At the DFT-HSE06 level, Rb₂Li₂HgCdS₄ (P4̄m2, #115) shows a computed smallest direct gap of 2.47 eV.

According to DFT-HSE06, LiCuO₂ (R3̄m, #166) has a computed smallest direct gap of 2.76 eV, a D_calc of 5.00 g cm⁻³ and an energy relative to competing phases of 54 meV atom⁻¹.

According to HSE06+D3, BaGeAs2 (C2/c) has a computed smallest direct gap of 1.15 eV, a computed E_gap with SO coupling of 1.05 eV, a D_calc of 5.54 g cm⁻³ and an energy relative to competing phases of 21 meV atom⁻¹.

At the DFT-HSE06 level, CdZnSb₂ (P2₁/c, #14) shows a computed smallest direct gap of 0.74 eV.

According to r2SCAN+rVV10, ZnIn4ON4 (Cmc21) has a computed smallest direct gap of 0.17 eV.

According to DFT-HSE06, Sr₄PtAs₂ (I4̄2d, #122) has a computed smallest direct gap of 1.62 eV, a D_calc of 5.53 g cm⁻³ and an energy relative to competing phases of 27 meV atom⁻¹.

At the DFT-HSE06 level, pyrite-type magnesium ditelluride shows a computed smallest direct gap of 1.91 eV, a D_calc of 5.28 g cm⁻³ and an energy relative to competing phases of -21 meV atom⁻¹.

At the DFT-HSE06 level, Sc₄Ga₄Ti₇GeNb₄Sb₄O₄₈ (Cm, #8) shows a computed smallest direct gap of 3.47 eV.

According to DFT-HSE06, Ba₂AuP (Cmcm, #63) has a computed smallest direct gap of 1.02 eV.

At the DFT-HSE06 level, Cs₂TiO₃ (cesium metatitanate) (Cmce, #64) shows a computed smallest direct gap of 5.61 eV and a computed E_gap with SO coupling of 5.60 eV.

According to DFT-HSE06, LuCuZnAs₂ (P2/m, #10) has a computed smallest direct gap of 0.48 eV.

At the DFT-HSE06 level, BePt2S3 (I-4m2) shows a computed smallest direct gap of 2.31 eV, a computed E_gap with SO coupling of 1.87 eV, a D_calc of 7.97 g cm⁻³ and an energy relative to competing phases of 19 meV atom⁻¹.